amorphous phase of In-Ga-Zn-O with 1:3:2 cation stoichiometry, O atom (of a hydroxyl; neighbours Ga at 1.96 Å (which has 3 O), Zn at 2.01 Å (5 O), Zn at 2.20 Å (4 O); H at 1.000 Å; 1.0 Å from the defect) at an O vacancy holding two H (charge +2; as one H on metal and a hydroxyl; the missing O was bonded to 2 Ga and 2 Zn; nearest metals Zn at 1.5 Å, Ga at 1.9 Å, Zn at 2.2 Å, Ga at 2.3 Å and Ga at 3.3 Å); r2SCAN ΔSCF (remark: a learned potential made the glass; without the cell's charged background, about 0.2 eV higher per unit of positive charge); ΔBE(O 1s) relative to the O mean in the defect-free film 1.64 eV
amorphous phase of In-Ga-Zn-O with 4:1:1 cation stoichiometry, O atom (of a hydroxyl; neighbours Ga at 1.98 Å (which has 4 O), Zn at 2.05 Å (4 O), In at 2.23 Å (6 O); H at 1.023 Å; 1.02 Å from the defect) at interstitial H (charge +1; as a hydroxyl; nearest metals Zn at 2.4 Å, Ga at 2.5 Å, In at 2.6 Å, In at 2.8 Å and In at 2.9 Å); LAK ΔSCF on r2SCAN geometries (remark: a learned potential made the glass; without the cell's charged background, about 0.2 eV higher per unit of positive charge); ΔBE(O 1s) relative to the O mean in the defect-free film 2.29 eV
β-Ga₂O₃, complex of Ca replacing Ga and the Ga self-interstitial, charge 0, on the Ga site with 6 O at 1.94 to 2.07 Å, atom: O with 2 Ga at 1.79 to 1.86 Å and 1 Ca at 2.17 Å, 2.2 Å from the defect; r2SCAN ΔSCF (remark: such values missed their lab check); oxygen 1s core-electron binding energy minus its value at the same site in the defect-free lattice -0.93 eV; O 1s XPS chemical shift vs. the mean of all oxygen sites in the defect-free crystal -1.15 eV; O 1s BE shift due to initial-state effects, relative to the same lattice site in the pristine bulk -1.06 eV; screening contribution to the O 1s binding-energy shift with respect to the corresponding site in the pristine crystal 0.13 eV
clean GaN(101̄0) slab, O atom (bonded to O, and to N of the surface) of intact adsorbed O3, coverage 1.01 × 10¹⁴ cm⁻²; HSE06 ΔSCF on r2SCAN+rVV10 geometries (remark: not checked against measurements; at best metastable, as a reacted form is lower; less sure, as electrons probably drifted into a level that the hole pulls down); O 1s binding energy shift relative to O bonded to O in gas-phase O₃ -3.72 eV
amorphous Ga-Zn-O with Ga:Zn = 1:5, O atom (neighbours Zn at 1.90 Å (which has 4 O), Zn at 1.91 Å (3 O), Zn at 1.94 Å (4 O), Zn at 2.07 Å (4 O); 3.23 Å from the defect) at an O vacancy holding two H (charge 0; as two H on metals; the missing O was bonded to 1 Ga and 3 Zn; nearest metals Ga at 1.8 Å, Zn at 2.0 Å, Zn at 2.7 Å, Zn at 2.8 Å and Zn at 3.1 Å); HSE06 ΔSCF on r2SCAN geometries (remark: not checked against measurements; a learned potential made the glass); ΔBE(O 1s) relative to the O mean in the defect-free film -0.03 eV
amorphous InGaZnO4 (cooled at 3 K/ps), O atom (neighbours Ga at 1.82 Å (which has 4 O), Zn at 1.92 Å (4 O), In at 2.10 Å (4 O); 2.59 Å from the defect) at an O vacancy with one H 2.1 Å away (charge -1; as H on metal; the missing O was bonded to 2 In, 1 Ga and 1 Zn; the metals nearest to the vacant site are In at 1.3 Å, In at 2.1 Å, Ga at 2.3 Å, Zn at 2.7 Å and Ga at 3.4 Å); LAK ΔSCF on r2SCAN geometries (remark: not checked against measurements; a learned potential made the glass; metals trap two of the electrons, and in HSE06 such forms are almost never as stable as charge +1; without the cell's charged background, about 0.2 eV higher per unit of positive charge); ΔBE(O 1s) relative to the O mean in the defect-free film -0.33 eV
amorphous phase of In-Ga-Zn-O with 5:1:3 cation stoichiometry, O atom (neighbours Ga at 1.84 Å (which has 4 O), Zn at 1.94 Å (4 O), In at 2.13 Å (5 O); 2.44 Å from the defect) at an O vacancy with one H 2.4 Å away (charge -1; as H on metal; the missing O was bonded to 2 In, 1 Ga and 1 Zn; the metals nearest to the vacant site are In at 1.5 Å, In at 1.8 Å, Zn at 2.6 Å, Ga at 2.9 Å and Zn at 3.7 Å); LAK ΔSCF on r2SCAN geometries (remark: not checked against measurements; a learned potential made the glass; it may ionize in a larger cell; metals trap two of the electrons, and in HSE06 such forms are almost never as stable as charge +1; without the cell's charged background, about 0.2 eV higher per unit of positive charge); ΔBE(O 1s) relative to the O mean in the defect-free film -0.37 eV
amorphous InGaZnO₄ with an amorphous SiO₂ overlayer, O atom (bonded to 2 Si at 1.79 to 1.91 Å and 1 In at 2.19 Å; 2.4 Å from the defect's centre; 0.4 Å into the amorphous SiO2 from the interface) at interstitial O (charge -2; 1.6 Å into the amorphous SiO2 from the interface) in a stack; PBEsol ΔSCF on HSE06 geometries (remark: atoms' shifts narrowly missed their lab check; one small model of the interface; includes a wider rearrangement of the stack; atoms move off their sites); E_B(O 1s, with defect) − E_B(O 1s, same atom without defect) -2.45 eV; initial-state contribution to the O 1s core-level shift relative to the same atom without the defect -1.39 eV; final-state component of the O 1s CLS vs. the same atom in the defect-free cell -1.06 eV